Calculated properties

BaSrSn₂Se₄ [P2/m], silver replacing tin (AgSn) (site 1 of 2), on 1 of 8 sublattice sites by r2SCAN (remark: doubtful: the moment doesn't fit the electron count, so bands are partly filled on this k-mesh) => M_tot per cell 0.830 μB, highest spin moment of any atom 0.062 μB
α-WO₃ [P4/nmm], iridium replacing tungsten (IrW), on 1 of 8 sublattice sites by PBEsol (remark: doubtful: the moment doesn't fit the electron count, so bands are partly filled on this k-mesh) => M_tot per cell 1.445 μB, highest spin moment of any atom 0.564 μB
WMoSSe₃, indium replacing tungsten (InW) in a sheet, on 1 of 6 sublattice sites by MS0 (remark: doubtful) => M_tot per cell 3 μB
NiWO₄ [P2/c], phosphorus replacing oxygen (PO) (next to 1 Ni and 2 W), on 1 of 16 sublattice sites by r²SCAN+rVV10 (remark: not the ground state) => M_tot per cell 7 μB, highest spin moment of any atom 1.589 μB